First-principles data

crystal	case	theory	remark	initial-state Ga 1s binding-energy shift (relative to its element's mean in the defect-free film) [eV]	initial-state Ga 1s binding-energy shift (relative to the same atom without the defect) [eV]
amorphous In-Ga oxide (In:Ga = 1:5)	Ga atom (with a share of the trapped electrons; neighbours O at 1.81, 1.89 and 1.91 Å; nearest metal In at 2.48 Å; 2.23 Å from the defect) at an O vacancy holding one H (charge -1; as H on metal; the missing O was bonded to 1 In and 2 Ga; nearest metals In at 1.8 Å, Ga at 2.0 Å, Ga at 2.2 Å, Ga at 3.3 Å and Ga at 3.5 Å)	r²SCAN	not checked against measurements; a learned potential made the glass; metals trap two of the electrons, and in HSE06 such forms are almost never as stable as charge +1; without the cell's charged background, about 0.2 eV higher per unit of positive charge; with the core hole its sign may differ	-0.05	0.17
a-Ga-Zn-O (cation ratio Ga:Zn = 5:1)	Ga atom (neighbours O at 1.86, 1.90 and 1.91 Å; H at 1.54 Å; nearest metal Zn at 3.09 Å; 1.54 Å from the defect) at interstitial H (charge -1; as H on metal; nearest metals Ga at 1.5 Å, Ga at 2.7 Å, Ga at 2.8 Å, Ga at 3.2 Å and Zn at 3.4 Å)	r²SCAN	not checked against measurements; a learned potential made the glass; usually not the lowest form at this charge; without the cell's charged background, about 0.2 eV higher per unit of positive charge; with the core hole its sign may differ	0.22	-0.04
a-Ga-Zn-O (cation ratio Ga:Zn = 1:1)	Ga atom (bonded to 5 O; to 4 O without the defect; 3.71 Å from the defect) at interstitial H (charge -1; as a hydroxyl; nearest metals Zn at 2.4 Å, Ga at 2.5 Å, Ga at 2.6 Å, Zn at 2.7 Å and Ga at 3.0 Å)	r²SCAN	not checked against measurements; a learned potential made the glass; metals trap two of the electrons; includes a lasting rearrangement of the glass; without the cell's charged background, about 0.2 eV higher per unit of positive charge; with the core hole its sign may differ	0.19	0.07
a-Ga-Zn-O (cation ratio Ga:Zn = 2:1)	Ga atom (bonded to 4 O; 3.62 Å from the defect) at an O vacancy holding one H (charge +1; as H on metal; the missing O was bonded to 3 Ga; nearest metals Ga at 1.7 Å, Ga at 2.1 Å, Ga at 3.0 Å, Ga at 3.0 Å and Zn at 3.1 Å)	r²SCAN	not checked against measurements; a learned potential made the glass; without the cell's charged background, about 0.2 eV higher per unit of positive charge; with the core hole its sign may differ	0.19	-0.10
amorphous In-Ga-Zn oxide (In:Ga:Zn = 2:3:1)	Ga atom (neighbours O at 1.79, 1.81 and 1.90 Å; H at 1.69 Å; nearest metal Ga at 3.11 Å; 1.69 Å from the defect) at an O vacancy holding two H (charge +2; as one H on metal and a hydroxyl; the missing O was bonded to 2 In and 1 Ga; nearest metals Ga at 1.8 Å, In at 2.1 Å, In at 2.5 Å, Ga at 2.9 Å and Zn at 3.1 Å)	r²SCAN	not checked against measurements; a learned potential made the glass; without the cell's charged background, about 0.2 eV higher per unit of positive charge; with the core hole its sign may differ	0.71	0.84
amorphous In-Ga-Zn oxide (In:Ga:Zn = 1:4:1)	Ga atom (with a share of the trapped electrons; neighbours O at 1.88, 1.94 and 1.96 Å; nearest metal Ga at 2.59 Å; 1.41 Å from the defect) at an O vacancy (charge 0; the missing O was bonded to 3 Ga and 1 Zn; nearest metals Ga at 1.4 Å, Ga at 1.8 Å, Ga at 2.4 Å, Zn at 2.5 Å and Ga at 3.7 Å)	r²SCAN	not checked against measurements; a learned potential made the glass; with the core hole its sign may differ	-0.20	-0.12